Within DFT-r2SCAN, Al5 Au3 Sc2 (Cmc21, orthorhombic) is found to have an enthalpy of formation of -0.7 eV/atom.
C20H22O6 (C2, monoclinic) was studied in r2SCAN+rVV10, where its occupation n_2p per C atom equals 2.8, its C 2p-band center vs. VBM (occupied states) equals -4.54 eV, its occupation n_1s per H atom equals 0.7, its H 1s-band center vs. VBM (occupied states) equals -5.15 eV, its occupation n_2p per O atom equals 4.6 and its O 2p-band center vs. VBM (occupied states) equals -3.62 eV.